First-principles data

With DFT-PBE, we obtain for Sn₃MgO₄ in No. 38 (remark: doubtful: it includes the strain energy of another functional's geometry) a formation energy of -1.55 eV per atom.
Calculations on ErZr₂V₃B₅ in No. 194 with DFT-PBE yield a formation energy of -0.12 eV per atom.